compound, symmetry, case, functional, remark, conduction band minimum below the vacuum level [eV], experimental value
orthorhombic Mg1 Pb2 S1 Se2, Imm2, "(100) surface plane, 6.1 Å film", HSE06, -, 4.1, -
SrMg2Bi2, C2/m, "(110) surface, 9.0 Å film", PBEsol+D3(BJ), -, 3.7, -
LuPO4, I41/a, "(001) surface, 8.2 Å film", HSE06, -, 1.8, -
tetragonal Be1 Cd3 Te4, I-42m, "(100) surface plane, 9.4 Å film", PBEsol, -, 4.7, -
NiTi2O5, Cmcm, "(001) surface, 9.8 Å film", EV93, -, 3.3, -
orthorhombic Hf1 O2, Pbcn, "(001) surface plane, 10.4 Å film", r2SCAN, -, 2.7, Hf1 O2 (phase not stated): electron affinity 2.5 eV
tetragonal Cs2 O4 U1, I4/mmm, "(100) surface plane, 8.7 Å film", r2SCAN+D3(BJ)-ATM, -, 2.0, -
Li5NBr2, Immm, "(010) surface, 14.9 Å film", HSE06, -, 1.5, -
michenerite (PdBiTe), -, "(001) surface plane, 6.6 Å film", optB88-vdW, -, 4.4, -
monoclinic ordered CdS0.75Se0.25, C2/m, "(010) surface plane, 3.9 Å film", PBEsol, -, 4.3, -
Nd2CN2O2, P-3m1, "(11-20) surface, 3.8 Å film", PBEsol, -, 3.2, -
trigonal Fe2 Ga2 S5, P-3m1, "ultrathin sheet, 1 layer", HSE06, not the ground state, 3.2, -
rhombohedral ordered PbSe0.5Te0.5, R3m, "(11-20) surface plane, 4.3 Å film", SOGGA, -, 3.6, -
cubic Cl6 Cs2 Se1, Fm-3m, "(110) surface plane, 3.6 Å film", PBEsol, -, 3.6, -
orthorhombic Ga1 O4 Ta1, Pbcn, "(010) surface plane, 5.8 Å film", PBEsol, -, 3.9, -
tetragonal Ba1 In2 Te4, I422, "(100) surface plane, 8.5 Å film", r2SCAN+D3(BJ)-ATM, -, 3.9, -
trigonal Cd3 S1 Te2, P3m1, "(11-20) surface plane, 6.6 Å film", HISS, -, 3.6, -
SrHN, Pnma, "(010) surface, 9.7 Å film", r2SCAN, -, 1.4, -
trigonal Cl2 P1 Rh1, P3m1, "ultrathin sheet, 1 layer", rVV10, doubtful, 5.4, -
rhombohedral B2 P1 Sb1, R3m, "(11-20) surface plane, 6.9 Å film", PBEsol, -, 4.8, -
trigonal Bi1 Ge1 Na1 Te3, P3m1, "(11-20) surface plane, 10.8 Å film", PBEsol, -, 3.9, -
orthorhombic As3 Ga2 In3 Sb2, Imm2, "(100) surface plane, 4.3 Å film", r2SCAN, -, 4.0, -
WC-type ZrSe, -, "(11-20) surface plane, 21.2 Å film", HSE06, -, 3.2, -
tetragonal ordered Ge0.2Si0.8, I4_1/amd, "(001) surface plane, 6.8 Å film, hydrogen-capped", PBEsol, -, 3.7, -
Y2CuO4, Cmce, "(110) surface, 9.8 Å film", HISS, -, 4.6, -
SnS, Cmc21, "sheet, 5 layers", OFR2, -, 3.4, "SnS (Pnma): electron affinity 3.65 eV (single crystal, 300 K, XPS and IPES)"
SnGe2Si2, C2/m, "(001) surface, 11.0 Å film, hydrogen-capped", LDA, -, 4.0, -
triclinic Hg1 In6 Te4, P-1, "(110) surface plane, 8.1 Å film", PBEsol, -, 4.0, -
monoclinic Pb6 S5 Te1, P2/m, "(110) surface plane, 7.3 Å film", LDA, -, 4.4, -
Cs2TiF4Cl2, C2/m, "(010) surface, 13.7 Å film", mBEEF, -, 4.0, -
rhombohedral Cd1 Se2 Te2 Zn3, R3m, "(11-20) surface plane, 4.2 Å film", HSE06, -, 3.0, -
cubic Pd1 S1 Sn1, P2_13, "(001) surface plane, 6.1 Å film", PBEsol, -, 4.5, -